DFT results

WTe2, neutral W vacancy in a sheet, 36-atom cell by GGA-PBE => distance between the outermost atomic planes 4.223 Å, mean outward NN displacement Δr around the defect -0.029 Å, max. displacement of host atoms 0.385 Å
PtFeSb [P-62m] by GGA-PBEsol => magnetic moment 0.9 Bohr magnetons per atom
FeRbTe2 [C2/c], neutral vacancy on the Rb sublattice (V_Rb), 32-atom cell by PBE0 => calculated largest gap near E_F 1.179 eV, calculated highest occupied to lowest unoccupied eigenvalue gap 0.578 eV, net spin magnetic moment per cell 1 Bohr magnetons, largest single-site spin moment (m_max) 3.525 Bohr magnetons
PtZrGe2 (100) surface [Pmn21], 4.1 Å film by GGA-PBE => surface formation energy 1.1 J/m²
HgNi2Si (110) surface [P4/mmm], 12.1 Å film by GGA-PBE => N(E) within ~0.2 eV of E_F 0.488 states/eV per atom
MoGe (001) surface [P213], 10.0 Å film by GGA-PBE => mean NN distance 2.535 Å, z_max − z_min of the slab's atomic positions 8.716 Å, smallest interatomic separation 2.502 Å
Mg2SnZn3S3Se3 [P31m], (10-10) surface, 12.1 Å film by r²SCAN+D3(BJ)-ATM => IP 5.2 eV
SnGeSi [P3m1] by r²SCAN+D3(BJ) => N(E) within ~0.4 eV of E_F 0.031 states/eV per atom
ordered WS0.5Se1.5 [Pmn21], neutral antisite S on the W sublattice (S_W) (next to 6 Se), 24-atom cell by HSE => calculated largest gap near E_F 0.426 eV
lithium arsenide [Pm-3m] by LDA => N(E) within ~0.2 eV of E_F 0.449 states/eV per atom
tetragonal molybdenum disilicide, As-on-Si substitution (As_Si), 1 in 18 by GGA-PBE => substitution energy 1.1 eV
hexagonal dicobalt phosphide by LDA (remark: doubtful: it includes the strain energy of another functional's geometry) => E_form -0.6 eV per atom [experiment: Co2P (Pnma): formation enthalpy = -45 kcal/mol (298 K)]